DFT results

We ran HSE06 hybrid DFT on intermetallic TaCu2Zn3 in #123 (remark: doubtful: it includes the strain energy of another functional's geometry) and found that its formation energy is -0.07 eV per atom. When intermetallic Ti6RuFe in #139 is calculated with r2SCAN meta-GGA, the formation energy is -0.22 eV per atom. We ran MS1 on the indium tin chromium fluoride InSnCrF6 in #143 (remark: doubtful: it includes the strain energy of another functional's geometry) and found that its formation energy is -2.31 eV per atom. When intermetallic RuPtNi2Al2 in #99 is calculated with DFT (PBEsol), the formation energy is -0.42 eV per atom.